Task: estimate the r²SCAN result for CsAuCdSe<sub>2</sub> (cesium gold cadmium selenide) in C2/m.
Answer: lattice constant a 6.779 Å, lattice constant b 14.41 Å and lattice constant c 6.440 Å

Q: What does HSE06 give for intermetallic TaRh<sub>6</sub>Pt<sub>5</sub> in Cmmm?
A: The density of states within about 0.4 eV of the Fermi level is 0.725 states/eV per atom.

Task: estimate the r2SCAN+D3(BJ)-ATM result for O substituting for N (site 2 of 2) in Hf8CN4 in R-3m (1 in 8) (remark: doubtful: it includes the strain energy of another functional's geometry).
Answer: substitution energy -0.90 eV

Task: estimate the PBEsol result for a (110)-oriented surface of CaY<sub>2</sub>Se<sub>4</sub> (calcium yttrium selenide) in Imma (14.5 Å film).
Answer: ionization energy 5.22 eV

Q: What does PBEsol give for CaSn<sub>2</sub>Te<sub>3</sub> (calcium tin telluride) in Immm?
A: The mean electron effective mass is 0.12 m_e.

Task: estimate the HSE06 result for chromium-site germanium in intermetallic CrIr<sub>3</sub> in Pm-3m (1 in 8) (remark: doubtful).
Answer: net spin moment of the cell 9.616 μB

Task: estimate the r2SCAN+SOC result for Zn substituting for Ga (4-fold site) in Y2PdGa2 in C2/m (8.33% Zn).
Answer: density of states within about 0.4 eV of the Fermi level 0.647 states/eV per atom

Task: estimate the MS1 result for Zn substituting for Ag (6-fold site) in YAg5 in F-43m (1 in 20).
Answer: density of states within about 0.4 eV of the Fermi level 0.471 states/eV per atom